Simulation summary

r2SCAN ΔSCF on r2SCAN+rVV10 geometries predicts that an O atom (in C2H7OSi; bonded to H and Si, and to Hf of the surface) of the adsorbed product of the step O-SiMe2(NMe2)* + H2O → O-SiMe2(OH)* + HNMe2 (earlier: SiMe2(NMe2)2 binds at O-H and loses NMe2 as HNMe2) on hydroxylated monoclinic HfO2(-111), with 2.3 terminal OH and 2.3 bridging OH per nm² (coverage 0.76 per nm²) (remark: its lab check passed, but had no case like this; the product may have lower forms) has a core-level O 1s binding energy (from the vacuum level of the adsorbate-free surface, calibrated to one measured line) of 538.27 eV, a core-level O 1s binding-energy shift (relative to the substrate's own line) of 3.07 eV, an initial-state part of the O 1s shift (relative to the substrate's own line) of 1.65 eV and a final-state (screening) part of the O 1s shift (relative to the substrate's own line) of 1.42 eV.
HSE06 ΔSCF on r2SCAN+rVV10 geometries predicts that a surface O atom (bonded to H and Si, and to Al of the adsorbate; donating an H bond to O; 0.1 Å below the adsorbate-free surface's top heavy atom) beside the adsorbed product of the step O-H* + AlCl3 → O-AlCl2* + HCl on (101) surface of α-cristobalite SiO$_2$ with a single-silanol density of 4.9 nm⁻² (adsorbed at a surface density of 0.61 × 10¹⁴ per cm²) (remark: its lab check passed, but had no case like this; the product may have lower forms) has a core-level O 1s binding energy (from the vacuum level of the adsorbate-free surface, calibrated to one measured line) of 540.21 eV and a core-level O 1s binding-energy shift (relative to the substrate's own line) of 2.26 eV.
r2SCAN ΔSCF on r2SCAN+rVV10 geometries predicts that a surface O atom (bonded to 2 Si of the adsorbate; 1.8 Å above the adsorbate-free surface's top heavy atom) beside reacted Si2Cl6 (split into Cl2Si (on Ir and O), Cl3OSi (with O from the slab, on Ir) and Cl (on Ir)) on Ir(111) with a quarter monolayer of O adsorbed at fcc hollows in a (2×2) pattern (adsorbed at a surface density of 0.98 × 10¹⁴ per cm²) (remark: its lab check passed, but had no case like this; other products may be lower) has a core-level O 1s binding energy (from the Fermi level, calibrated to one measured line) of 531.83 eV.
HSE06 ΔSCF on r2SCAN+rVV10 geometries predicts that a surface O atom (bonded to 3 Al, and to Al of the adsorbate; level with the adsorbate-free surface's top heavy atom; one of 3 alike) beside reacted AlEt3 (split into C2H5Al (on O) and 2 × C2H5 (on Al)) on bare, unpassivated (0001) surface of the α polymorph of Al$_2$O$_3$ (adsorbed at a surface density of 0.73 × 10¹⁴ per cm²) (remark: its lab check passed, but had no case like this; other products may be lower) has a core-level O 1s binding energy (from the vacuum level of the adsorbate-free surface, calibrated to one measured line) of 535.96 eV and a core-level O 1s binding-energy shift (relative to the substrate's own line) of 0.72 eV.
r2SCAN ΔSCF on r2SCAN+rVV10 geometries predicts that a surface O atom (bonded to 4 La; 2.4 Å below the surface's top heavy atom; one of 5 alike) of hydroxylated (0001) surface of hexagonal La$_2$O$_3$ with 10.0 OH groups per nm² (remark: its lab check passed, but had no case like this; one of several forms of this termination; the surface is metastable, as it has a lower form; a little less sure, as it converged slowly) has a core-level O 1s binding energy (from the vacuum level, calibrated to one measured line) of 532.16 eV.
LAK ΔSCF on r2SCAN geometries predicts that an O atom (bonded to 4 Hf at 2.06 to 2.33 Å; 3.9 Å into the monoclinic HfO2(001) from the electrode's outer plane) in a stack of monoclinic HfO$_2$(001) film with Ti$_3$AlC(001) top and bottom electrodes (remark: atoms' shifts narrowly missed their lab check; one small model of the interface; the stack's own moments are left out; the oxide's binding energies are probably too high) has a core-level O 1s binding energy (from the Fermi level, calibrated to one measured line) of 531.84 eV.
RPBE ΔSCF on r2SCAN+rVV10 geometries predicts that an O atom (in C5O5W; bonded to C, and to Mo of the surface) of the adsorbed product of the step W(CO)6 → W(CO)5* + CO* on bare Mo(110) slab (adsorbed at a surface density of 0.89 × 10¹⁴ per cm²) (remark: its lab check passed, but had no case like this; the product may have lower forms) has a core-level O 1s binding energy (from the Fermi level, calibrated to one measured line) of 530.79 eV.
r2SCAN ΔSCF on r2SCAN+rVV10 geometries gives a surface O atom (bonded to Zr, and to Zr of the adsorbate; accepting an H bond from O; 0.4 Å above the adsorbate-free surface's top heavy atom) beside the adsorbed product of the step O-Zr(NMe2)3* + H2O → O-Zr(NMe2)2(OH)* + HNMe2 (earlier: Zr(NMe2)4 binds at O-H and loses NMe2 as HNMe2) on surface-hydroxylated m-ZrO$_2$($\bar{1}$11) (4.5 OH_br/nm²) (adsorbed at a surface density of 0.75 × 10¹⁴ per cm²) (remark: its lab check passed, but had no case like this; the product may have lower forms) a core-level O 1s binding energy (from the vacuum level of the adsorbate-free surface, calibrated to one measured line) of 534.58 eV, a core-level O 1s binding-energy shift (relative to the substrate's own line) of -0.09 eV, an initial-state part of the O 1s shift (relative to the substrate's own line) of -0.11 eV and a final-state (screening) part of the O 1s shift (relative to the substrate's own line) of 0.02 eV.
PBEsol ΔSCF on r2SCAN geometries gives an O atom (bonded to 3 Ti at 1.88 to 2.05 Å; bonded to the added Ti; 1.8 Å into the monoclinic ZrO2(010) from the electrode's outer plane) at Ti on Zr's site (3.0 Å into the monoclinic ZrO2(010) from the electrode's outer plane) in a stack of monoclinic ZrO2(010) between TiN(001) electrodes with 5.5 more O per nm² (remark: atoms' shifts narrowly missed their lab check; one small model of the interface; the oxide's binding energies are probably too high) a core-level O 1s binding energy (from the Fermi level, calibrated to one measured line) of 530.04 eV.
r2SCAN ΔSCF on r2SCAN+rVV10 geometries predicts that a surface O atom (bonded to 4 Mg, and to Mo of the adsorbate; 0.5 Å above the adsorbate-free surface's top heavy atom) beside intact adsorbed MoO2Cl2 on clean MgO(100) (adsorbed at a surface density of 0.71 × 10¹⁴ per cm²) (remark: its lab check passed, but had no case like this; a bond of the surface opens) has a core-level O 1s binding energy (from the vacuum level of the adsorbate-free surface, calibrated to one measured line) of 535.18 eV, a core-level O 1s binding-energy shift (relative to the substrate's own line) of 1.31 eV, an initial-state part of the O 1s shift (relative to the substrate's own line) of 2.05 eV and a final-state (screening) part of the O 1s shift (relative to the substrate's own line) of -0.74 eV.
PBEsol ΔSCF on r2SCAN+rVV10 geometries predicts that a surface O atom (bonded to Ga, In and Zn; 2.5 Å below the adsorbate-free surface's top heavy atom) beside reacted ZnEt2 (split into C2H5Zn (on O) and C2H5 (on In)) on clean amorphous InGaZnO$_4$ (adsorbed at a surface density of 0.86 × 10¹⁴ per cm²) (remark: its lab check passed, but had no case like this; one small patch, and a learned potential made the glass; other products may be lower) has a core-level O 1s binding energy (from the vacuum level of the adsorbate-free surface, calibrated to one measured line) of 536.12 eV and a core-level O 1s binding-energy shift (relative to the substrate's own line) of 0.03 eV.
HSE06 ΔSCF on r2SCAN+rVV10 geometries gives a surface O atom (bonded to H and 3 Y; level with the surface's top heavy atom; one of 3 alike) of (111) facet of Y$_2$O$_3$ in the bixbyite structure, hydroxylated to 3.1 bridging OH per nm² (remark: its lab check passed, but had no case like this) a core-level O 1s binding energy (from the vacuum level, calibrated to one measured line) of 535.25 eV and a core-level O 1s binding-energy shift (relative to the substrate's own line) of 2.44 eV.
RPBE ΔSCF on r2SCAN+rVV10 geometries gives an O atom (bonded to C, and to Ti of the surface) of intact adsorbed CoCp(CO)2 on bare C54-TiSi2(001) (coverage 0.64 per nm²) (remark: its lab check passed, but had no case like this; the thin slab distorts; the surface is metastable, as it has a lower form; at best metastable, as a reacted form is lower; a bond of the surface opens) a core-level O 1s binding energy (from the Fermi level, calibrated to one measured line) of 531.53 eV.
RPBE ΔSCF on r2SCAN+rVV10 geometries predicts that a surface O atom (bonded to Ru, and to Ti of the adsorbate; 0.8 Å above the adsorbate-free surface's top heavy atom) beside intact adsorbed TiCl4 on Ru(0001), with a quarter layer of O in hcp hollows (2×2) (coverage 0.99 per nm²) (remark: its lab check passed, but had no case like this; partly dissociated, with a bond stretched by over 18%; at best metastable, as a reacted form is lower; a bond of the surface opens) has a core-level O 1s binding energy (from the Fermi level, calibrated to one measured line) of 529.74 eV.
HSE06 ΔSCF on r2SCAN+rVV10 geometries gives a surface O atom (bonded to H and Si, and to Hf of the adsorbate; level with the adsorbate-free surface's top heavy atom; one of 2 alike) beside intact adsorbed HfCl4 on dimerized Si(100) (2×1) fully covered by OH/H pairs, one per dimer, with the OH groups in line along one side of the row (adsorbed at a surface density of 0.85 × 10¹⁴ per cm²) (remark: its lab check passed, but had no case like this) a core-level O 1s binding energy (from the vacuum level of the adsorbate-free surface, calibrated to one measured line) of 537.19 eV.
HSE06 ΔSCF on r2SCAN+rVV10 geometries gives an O atom (bonded to C and Ti; one of 4 alike) of gaseous tetraisopropoxotitanium (Ti(OiPr)4) (molecule in vacuo) a core-level O 1s binding energy (from the vacuum level, calibrated to one measured line) of 536.34 eV and a core-level O 1s binding-energy shift (relative to O bonded to 2 H in gaseous H2O) of -3.56 eV.
LAK ΔSCF on r2SCAN geometries predicts that an O atom (bonded to 4 Ti at 2.00 to 2.31 Å; 0.3 Å from the defect's centre; 0.3 Å into the electrode from the electrode's outer plane) at an N vacancy (in the electrode's outer plane) in a stack of metal-insulator-metal stack of monoclinic (010) HfO$_2$ with (001) TiN electrodes and an additional oxygen dose of 7.5 × 10¹⁴ atoms/cm² (remark: atoms' shifts narrowly missed their lab check; one small model of the interface; includes a wider rearrangement of the stack; atoms move off their sites) has a core-level O 1s binding energy (from the Fermi level, calibrated to one measured line) of 530.22 eV.
PBEsol ΔSCF on r2SCAN+rVV10 geometries predicts that an O atom (bonded to H and S, and to Ti of the surface) of intact adsorbed MeSO3H on clean TiN(100) (adsorbed at a surface density of 0.86 × 10¹⁴ per cm²) (remark: its lab check passed, but had no case like this; at best metastable, as a reacted form is lower) has a core-level O 1s binding energy (from the Fermi level, calibrated to one measured line) of 534.88 eV.
PBEsol ΔSCF on HSE06 geometries predicts that the mean line of the regular O atoms inside the amorphous SiO2 in a stack of SiO2 on Si(110) (model 2) (remark: one small model of the interface) has a core-level O 1s binding energy (from the valence band maximum of Si, calibrated to one measured line) of 532.66 eV.
r2SCAN ΔSCF on r2SCAN+rVV10 geometries gives an O atom (in OH; bonded to H, and to Si and Co of the surface) of reacted CF3COOH (split into OH (on Co and Si) and C2F3O (on Co and Si)) on uncovered (111) face of CoSi$_2$ with a terminal silicon–cobalt–silicon trilayer (adsorbed at a surface density of 0.91 × 10¹⁴ per cm²) (remark: its lab check passed, but had no case like this; other products may be lower) a core-level O 1s binding energy (from the Fermi level, calibrated to one measured line) of 531.98 eV.
PBEsol ΔSCF on r2SCAN+rVV10 geometries predicts that an O atom (bonded to C; one of 6 alike) of gaseous hexacarbonylmolybdenum (Mo(CO)6) (isolated molecule) (remark: its lab check passed, but lacked some of these elements) has a core-level O 1s binding energy (from the vacuum level, calibrated to one measured line) of 539.79 eV and a core-level O 1s binding-energy shift (relative to O bonded to 2 H in gaseous H2O) of -0.11 eV.